PbGa5Sr5 (space group No. 187) | r2SCAN | enthalpy of formation -0.56 eV per atom